Compound  Space group  Case  Functional  Result
Fe$_{5}$CoNi$_{2}$B$_{8}$  Pm, #6  -2% uniaxial deformation along [100]  PBEsol  longest distance from Co to its first shell of neighbours 2.115 Å; mean transverse strain 0.767 %
Co$_{2}$RuO$_{4}$  Imma, #74  +1% uniaxial deformation along [010]  PBE  longest distance from Co to its first shell of neighbours 1.963 Å; mean transverse strain -0.314 %
Ba$_{2}$H$_{6}$CoO$_{6}$  P2$_{1}$/c, #14  biaxial ε$_{∥}$ = +3.6%, (010) plane  PBE  longest distance from Co to its first shell of neighbours 2.139 Å; strain normal to the (010) plane -3.486 %
CoNi$_{3}$Ge$_{2}$Si$_{2}$  Pm, #6  +1.5% uniaxial deformation along [010]  PBEsol  longest distance from Co to its first shell of neighbours 2.829 Å; mean transverse strain -0.679 %
Co$_{3}$Pd$_{3}$In$_{2}$Bi$_{2}$  Pmm2, #25  biaxial ε$_{∥}$ = +2%, (010) plane  PBEsol  longest distance from Co to its first shell of neighbours 2.944 Å; strain normal to the (010) plane -1.024 %
Pt$_{2}$Co$_{2}$GeSi$_{3}$  Pm, #6  biaxial ε$_{∥}$ = -2.4%, (001) plane  PBEsol  longest distance from Co to its first shell of neighbours 3.000 Å; strain normal to the (001) plane 2.418 %
Mn$_{3}$Co$_{3}$Sn$_{2}$  Amm2, #38  biaxial ε$_{∥}$ = -3%, (001) plane  PBE  longest distance from Co to its first shell of neighbours 3.003 Å; strain normal to the (001) plane 2.840 %
Fe$_{4}$Co$_{3}$Pt  Cmmm, #65  -  PBE  longest distance from Co to its first shell of neighbours 2.491 Å
Sc$_{3}$CoC$_{4}$  Immm, #71  -  PBEsol  longest distance from Co to its first shell of neighbours 2.031 Å
Co$_{4}$Ni$_{3}$Cu  Pmmm, #47  +1.5% uniaxial deformation along [010]  LDA  longest distance from Co to its first shell of neighbours 2.479 Å; mean transverse strain -0.498 %
LaYCo4P4  C2/m  +2% biaxial strain in the (001) plane  PBE  longest distance from Co to its first shell of neighbours 2.292 Å; strain normal to the (001) plane -0.890 %
CoFePt2Ni4  Pmmm  -0.8% biaxial strain in the (001) plane  LDA  longest distance from Co to its first shell of neighbours 2.530 Å; strain normal to the (001) plane 0.960 %
CoNi$_{2}$Si$_{6}$  Immm, #71  -  r²SCAN  longest distance from Co to its first shell of neighbours 2.304 Å
Co$_{3}$NiSi$_{8}$  C2/m, #12  -1% uniaxial deformation along [010]  r²SCAN  longest distance from Co to its first shell of neighbours 2.313 Å; mean transverse strain 0.319 %
CoRuNi2Ge4  Pm  +2.4% uniaxial strain along [010]  PBEsol  longest distance from Co to its first shell of neighbours 2.545 Å; mean transverse strain -0.846 %
CoFe  Cmm2  +3% biaxial strain in the (010) plane  PBEsol  longest distance from Co to its first shell of neighbours 2.488 Å; strain normal to the (010) plane -2.346 %